DFT results

compound, system, method, remark, total desorption energy of the two gaseous products [eV]
hydroxylated β-Ga2O3(010) with 5.8 terminal and 5.8 bridging OH per nm², "etch step *Ga + *OH + HF(g) + H2O(g) → *Ga-F + H2O(g) + H2O(g) (HF turning OH into H2O, with H2O as the proton's relay), supercell cross-section 1.37 nm²", RPBE//r2SCAN+rVV10, not checked against measurements; a better way to the gas may need less, 0.95